Simulation summary

Crystal; Symmetry; Functional; Result
SrCu2GeS4; P3221; r2SCAN meta-GGA; "largest longitudinal piezoelectric stress constant 0.08 C/m2; piezoelectric coefficient d33 maximized over crystal orientation 1.2 pC/N; max. piezo charge constant d (shear mode) 2.5 pC/N; absolute value of the hydrostatic piezoelectric charge coefficient 0.0 pC/N; longitudinal g_max 12.0 mV m/N; highest electromechanical coupling constant K² (thickness mode) 0.1 %"
half-Heusler LiMgBi; F-43m, no. 216; r²SCAN+rVV10 and r²SCAN; "largest longitudinal piezoelectric stress constant 0.04 C/m2; piezoelectric coefficient d33 maximized over crystal orientation 0.7 pC/N; max. piezo charge constant d (shear mode) 1.1 pC/N; absolute value of the hydrostatic piezoelectric charge coefficient 0.0 pC/N; longitudinal g_max 5.1 mV m/N; highest electromechanical coupling constant K² (thickness mode) 0.0 %"
B3 aluminium antimonide; -; r²SCAN+rVV10 and r²SCAN; "largest longitudinal piezoelectric stress constant 0.10 C/m2; piezoelectric coefficient d33 maximized over crystal orientation 1.2 pC/N; max. piezo charge constant d (shear mode) 2.2 pC/N; absolute value of the hydrostatic piezoelectric charge coefficient 0.0 pC/N; longitudinal g_max 12.3 mV m/N; highest electromechanical coupling constant K² (thickness mode) 0.1 %"
Sr2CaP2; Cmc21; r²SCAN+rVV10 and r²SCAN; "largest longitudinal piezoelectric stress constant 0.31 C/m2; piezoelectric coefficient d33 maximized over crystal orientation 5.2 pC/N; max. piezo charge constant d (shear mode) 8.8 pC/N; absolute value of the hydrostatic piezoelectric charge coefficient 1.5 pC/N; longitudinal g_max 39.2 mV m/N; highest electromechanical coupling constant K² (thickness mode) 0.9 %"
Ba2SnOF6; Cc; r2SCAN meta-GGA; "largest longitudinal piezoelectric stress constant 0.22 C/m2; piezoelectric coefficient d33 maximized over crystal orientation 3.7 pC/N; max. piezo charge constant d (shear mode) 6.7 pC/N; absolute value of the hydrostatic piezoelectric charge coefficient 1.7 pC/N; longitudinal g_max 43.1 mV m/N; highest electromechanical coupling constant K² (thickness mode) 0.6 %"
beta-NaFeO2-type magnesium silicon nitride; -; r2SCAN meta-GGA; "largest longitudinal piezoelectric stress constant 1.43 C/m2; piezoelectric coefficient d33 maximized over crystal orientation 5.9 pC/N; max. piezo charge constant d (shear mode) 8.1 pC/N; absolute value of the hydrostatic piezoelectric charge coefficient 0.6 pC/N; longitudinal g_max 61.8 mV m/N; highest electromechanical coupling constant K² (thickness mode) 6.8 %"
Sm3MnGaS7; P63, no. 173; r²SCAN and HSE06; "largest longitudinal piezoelectric stress constant 1.42 C/m2; piezoelectric coefficient d33 maximized over crystal orientation 26.8 pC/N; max. piezo charge constant d (shear mode) 27.9 pC/N; absolute value of the hydrostatic piezoelectric charge coefficient 8.9 pC/N; longitudinal g_max 136 mV m/N; highest electromechanical coupling constant K² (thickness mode) 13.1 %"
Ba2Ca2BiPO; I4mm, no. 107; r²SCAN+rVV10 and r²SCAN; "largest longitudinal piezoelectric stress constant 0.42 C/m2; piezoelectric coefficient d33 maximized over crystal orientation 7.6 pC/N; max. piezo charge constant d (shear mode) 8.4 pC/N; absolute value of the hydrostatic piezoelectric charge coefficient 0.5 pC/N; longitudinal g_max 42.3 mV m/N; highest electromechanical coupling constant K² (thickness mode) 1.3 %"
BaV3(BO3)4; P1; PBEsol+U; "largest longitudinal piezoelectric stress constant 1.01 C/m2; piezoelectric coefficient d33 maximized over crystal orientation 6.3 pC/N; max. piezo charge constant d (shear mode) 13.9 pC/N; absolute value of the hydrostatic piezoelectric charge coefficient 4.8 pC/N; longitudinal g_max 40.9 mV m/N; highest electromechanical coupling constant K² (thickness mode) 3.1 %"
thallium arsenic selenide; R3m, no. 160; r²SCAN+rVV10 and r²SCAN; "largest longitudinal piezoelectric stress constant 0.82 C/m2; piezoelectric coefficient d33 maximized over crystal orientation 43.3 pC/N; max. piezo charge constant d (shear mode) 43.3 pC/N; absolute value of the hydrostatic piezoelectric charge coefficient 10.2 pC/N; longitudinal g_max 196 mV m/N; highest electromechanical coupling constant K² (thickness mode) 9.4 %"
Cd4SeS3; R3m, no. 160; r²SCAN+rVV10 and r²SCAN; "largest longitudinal piezoelectric stress constant 0.37 C/m2; piezoelectric coefficient d33 maximized over crystal orientation 7.5 pC/N; max. piezo charge constant d (shear mode) 12.9 pC/N; absolute value of the hydrostatic piezoelectric charge coefficient 0.1 pC/N; longitudinal g_max 88.5 mV m/N; highest electromechanical coupling constant K² (thickness mode) 1.8 %"
Pb2TiO(SeO3)2ClF; P21, no. 4; r2SCAN meta-GGA; "largest longitudinal piezoelectric stress constant 1.74 C/m2; piezoelectric coefficient d33 maximized over crystal orientation 17.7 pC/N; max. piezo charge constant d (shear mode) 22.9 pC/N; absolute value of the hydrostatic piezoelectric charge coefficient 16.0 pC/N; longitudinal g_max 40.3 mV m/N; highest electromechanical coupling constant K² (thickness mode) 6.7 %"
Ag6Mo2O7ClF3; P3m1, no. 156; r2SCAN meta-GGA; "largest longitudinal piezoelectric stress constant 0.11 C/m2; absolute value of the hydrostatic piezoelectric charge coefficient 0.5 pC/N; highest electromechanical coupling constant K² (thickness mode) 0.2 %; highest e31,f under substrate clamping 0.31 C/m2; max. energy harvesting FoM 0.86 GPa"
SrPdTeO6; P312; r2SCAN meta-GGA; "largest longitudinal piezoelectric stress constant 0.30 C/m2; piezoelectric coefficient d33 maximized over crystal orientation 2.9 pC/N; max. piezo charge constant d (shear mode) 6.1 pC/N; absolute value of the hydrostatic piezoelectric charge coefficient 0.0 pC/N; longitudinal g_max 29.8 mV m/N; highest electromechanical coupling constant K² (thickness mode) 0.4 %"
RbCO2N5; Cc, no. 9; r2SCAN meta-GGA; "largest longitudinal piezoelectric stress constant 0.07 C/m2; absolute value of the hydrostatic piezoelectric charge coefficient 0.8 pC/N; highest electromechanical coupling constant K² (thickness mode) 0.4 %; highest e31,f under substrate clamping 0.08 C/m2; max. energy harvesting FoM 0.19 GPa"
LaMnSbO6; P312, no. 149; r²SCAN+U and HSE06; "largest longitudinal piezoelectric stress constant 0.50 C/m2; piezoelectric coefficient d33 maximized over crystal orientation 4.3 pC/N; max. piezo charge constant d (shear mode) 9.3 pC/N; absolute value of the hydrostatic piezoelectric charge coefficient 0.0 pC/N; longitudinal g_max 28.6 mV m/N; highest electromechanical coupling constant K² (thickness mode) 0.6 %"
Lu15ScO24; C2, no. 5; r2SCAN meta-GGA; "largest longitudinal piezoelectric stress constant 0.06 C/m2; piezoelectric coefficient d33 maximized over crystal orientation 0.2 pC/N; max. piezo charge constant d (shear mode) 0.4 pC/N; absolute value of the hydrostatic piezoelectric charge coefficient 0.2 pC/N; longitudinal g_max 2.1 mV m/N; highest electromechanical coupling constant K² (thickness mode) 0.0 %"
RhAsTe; P213, no. 198; r2SCAN meta-GGA; "largest longitudinal piezoelectric stress constant 0.20 C/m2; piezoelectric coefficient d33 maximized over crystal orientation 1.4 pC/N; max. piezo charge constant d (shear mode) 2.4 pC/N; absolute value of the hydrostatic piezoelectric charge coefficient 0.0 pC/N; longitudinal g_max 5.8 mV m/N; highest electromechanical coupling constant K² (thickness mode) 0.1 %"
Cd2OS; Cm, no. 8; r2SCAN meta-GGA; "largest longitudinal piezoelectric stress constant 0.81 C/m2; piezoelectric coefficient d33 maximized over crystal orientation 17.3 pC/N; max. piezo charge constant d (shear mode) 29.6 pC/N; absolute value of the hydrostatic piezoelectric charge coefficient 4.0 pC/N; longitudinal g_max 144 mV m/N; highest electromechanical coupling constant K² (thickness mode) 6.2 %"
lithium zinc orthosilicate; Pmn21, no. 31; r2SCAN meta-GGA; "largest longitudinal piezoelectric stress constant 0.84 C/m2; piezoelectric coefficient d33 maximized over crystal orientation 6.6 pC/N; max. piezo charge constant d (shear mode) 9.5 pC/N; absolute value of the hydrostatic piezoelectric charge coefficient 0.1 pC/N; longitudinal g_max 96.5 mV m/N; highest electromechanical coupling constant K² (thickness mode) 6.1 %"
Ag3SF; R3, no. 146; r2SCAN meta-GGA; "largest longitudinal piezoelectric stress constant 0.91 C/m2; piezoelectric coefficient d33 maximized over crystal orientation 28.7 pC/N; max. piezo charge constant d (shear mode) 55.7 pC/N; longitudinal g_max 239 mV m/N; highest electromechanical coupling constant K² (thickness mode) 10.6 %; largest thickness-shear coupling k² 13.7 %"
SrAg2SnS4; I222, no. 23; r2SCAN meta-GGA; "largest longitudinal piezoelectric stress constant 0.07 C/m2; piezoelectric coefficient d33 maximized over crystal orientation 2.5 pC/N; max. piezo charge constant d (shear mode) 9.6 pC/N; absolute value of the hydrostatic piezoelectric charge coefficient 0.0 pC/N; longitudinal g_max 19.6 mV m/N; highest electromechanical coupling constant K² (thickness mode) 0.1 %"
YWN3; Ama2, no. 40; r2SCAN meta-GGA; "largest longitudinal piezoelectric stress constant 0.95 C/m2; piezoelectric coefficient d33 maximized over crystal orientation 4.5 pC/N; max. piezo charge constant d (shear mode) 9.1 pC/N; absolute value of the hydrostatic piezoelectric charge coefficient 1.7 pC/N; longitudinal g_max 24.1 mV m/N; highest electromechanical coupling constant K² (thickness mode) 1.8 %"
As2SO6; P21212; r²SCAN+rVV10 and r²SCAN; "largest longitudinal piezoelectric stress constant 0.08 C/m2; piezoelectric coefficient d33 maximized over crystal orientation 5.4 pC/N; absolute value of the hydrostatic piezoelectric charge coefficient 0.0 pC/N; longitudinal g_max 68.1 mV m/N; highest electromechanical coupling constant K² (thickness mode) 0.2 %; largest thickness-shear coupling k² 1.8 %"
FeZr2S4; Cm; r²SCAN and PBEsol+U; "largest longitudinal piezoelectric stress constant 0.80 C/m2; piezoelectric coefficient d33 maximized over crystal orientation 7.4 pC/N; max. piezo charge constant d (shear mode) 14.2 pC/N; absolute value of the hydrostatic piezoelectric charge coefficient 2.8 pC/N; longitudinal g_max 22.4 mV m/N; highest electromechanical coupling constant K² (thickness mode) 1.2 %"
LiGeBO4; I-4; r2SCAN meta-GGA; "largest longitudinal piezoelectric stress constant 0.47 C/m2; piezoelectric coefficient d33 maximized over crystal orientation 3.2 pC/N; max. piezo charge constant d (shear mode) 9.4 pC/N; absolute value of the hydrostatic piezoelectric charge coefficient 0.0 pC/N; longitudinal g_max 54.8 mV m/N; highest electromechanical coupling constant K² (thickness mode) 1.9 %"
MgHgS2; I-42d, no. 122; r2SCAN meta-GGA; "largest longitudinal piezoelectric stress constant 0.48 C/m2; piezoelectric coefficient d33 maximized over crystal orientation 9.1 pC/N; max. piezo charge constant d (shear mode) 16.7 pC/N; absolute value of the hydrostatic piezoelectric charge coefficient 0.0 pC/N; longitudinal g_max 82.2 mV m/N; highest electromechanical coupling constant K² (thickness mode) 2.3 %"
Sr3LaMn2W2O12; P1, no. 1; r²SCAN+U and HSE06; "largest longitudinal piezoelectric stress constant 0.43 C/m2; piezoelectric coefficient d33 maximized over crystal orientation 2.8 pC/N; max. piezo charge constant d (shear mode) 5.1 pC/N; absolute value of the hydrostatic piezoelectric charge coefficient 1.4 pC/N; longitudinal g_max 12.4 mV m/N; highest electromechanical coupling constant K² (thickness mode) 0.4 %"
GaAlSe3; Cc, no. 9; r²SCAN+rVV10 and r²SCAN; "largest longitudinal piezoelectric stress constant 0.16 C/m2; piezoelectric coefficient d33 maximized over crystal orientation 2.6 pC/N; max. piezo charge constant d (shear mode) 5.1 pC/N; absolute value of the hydrostatic piezoelectric charge coefficient 0.4 pC/N; longitudinal g_max 32.7 mV m/N; highest electromechanical coupling constant K² (thickness mode) 0.4 %"
AgHg2BS4; Pmn21, no. 31; r2SCAN meta-GGA; "largest longitudinal piezoelectric stress constant 0.64 C/m2; piezoelectric coefficient d33 maximized over crystal orientation 10.8 pC/N; max. piezo charge constant d (shear mode) 19.4 pC/N; absolute value of the hydrostatic piezoelectric charge coefficient 1.7 pC/N; longitudinal g_max 65.5 mV m/N; highest electromechanical coupling constant K² (thickness mode) 2.2 %"
Cd5(BO3)3Cl; Cm, no. 8; r2SCAN meta-GGA; "largest longitudinal piezoelectric stress constant 0.81 C/m2; piezoelectric coefficient d33 maximized over crystal orientation 18.9 pC/N; max. piezo charge constant d (shear mode) 31.0 pC/N; absolute value of the hydrostatic piezoelectric charge coefficient 8.3 pC/N; longitudinal g_max 115 mV m/N; highest electromechanical coupling constant K² (thickness mode) 2.5 %"
HgGeS; P3m1, no. 156; r²SCAN+rVV10 and r²SCAN; "largest longitudinal piezoelectric stress constant 0.44 C/m2; absolute value of the hydrostatic piezoelectric charge coefficient 10.1 pC/N; longitudinal g_max 261 mV m/N; highest electromechanical coupling constant K² (thickness mode) 7.7 %; largest thickness-shear coupling k² 8.3 %; highest e31,f under substrate clamping 0.57 C/m2"